Calculated properties

- MnP-type PtSi, (010)-oriented surface, film thickness 7.3 Å: PBEsol DOS near EF (about ±0.4 eV) 0.398 states/eV per atom
- trigonal TaWS2Se2 (P3m1), neutral point defect V_S (next to 3 Ta), cell size N_atoms = 24: PBE (remark: doubtful) DOS near EF (about ±0.4 eV) 0.325 states/eV per atom